Calculated properties

| formula | symmetry | functional | calculated bandgap energy [eV] |
|---|---|---|---|
| Ga4SnO8 | C2/m | HSE06 hybrid DFT | 4.06 |
| YScN2 | R-3m, #166 | HSE06 hybrid DFT | 0.94 |